Simulation summary

C15H9NO4 (P-1) was studied in DFT-HSE06, where its calculated Eg (direct) equals 2.37 eV and its calculated band gap with SOC equals 2.32 eV. C10H10Br2Cl4N2O2U (C2/m) was studied in r2SCAN+rVV10, where its calculated Eg (direct) equals 2.78 eV and its calculated band gap with SOC equals 2.48 eV. Within DFT-HSE06, scheelite-type W2ErNaO8 (I-4) (remark: 4f levels left out) is found to have a calculated Eg (direct) of 5.35 eV, a calculated band gap with SOC of 5.27 eV and a calculated minimum direct band gap with spin-orbit coupling of 5.28 eV. Tl2RhF6 (P-3m1) was studied in DFT-HSE06, where its calculated Eg (direct) equals 1.84 eV. Within DFT-HSE06, InScAg2Se4 (I-4) is found to have a calculated Eg (direct) of 2.23 eV and a calculated band gap with SOC of 2.15 eV. Ag2Zn(SCN)4 (C2/c) was studied in DFT-HSE06, where its calculated Eg (direct) equals 4.32 eV and its calculated band gap with SOC equals 4.25 eV. AgGaS2O8 (C2/m) was studied in DFT-HSE06, where its calculated Eg (direct) equals 5.16 eV and its calculated band gap with SOC equals 4.92 eV. Within r2SCAN+rVV10, C10H13N3O3 (P-1) is found to have a calculated Eg (direct) of 1.89 eV.